Calculated properties

MgZnTe2 (P3m1); r²SCAN+rVV10; hole mass (in the ab plane): 0.80 m_e; hole mass (along c): 1.7 m_e
cupromolybdite (Cu3Mo2O9); r2SCAN; log moment slope with log volume: 0.15; hydrostatic bulk modulus: 46.8 GPa